Calculated properties

| compound | system | functional | remark | mean number of adsorbate–substrate bonds [per molecule] | average O–Hf bond length (molecule–surface) [Å] |
|---|---|---|---|---|---|
| clean monoclinic HfO2(-111) | ordered monolayer of the phosphonic acid C6H2F5O3P (R-PO(OH)2 → RPO3H* + H*, R = pentafluorophenyl, H* on a surface anion), 2.29 molecules per nm², 1 per cell | rev-vdW-DF2 | protons moved, so the layer isn't quite the equation's product | 3 | 2.16 |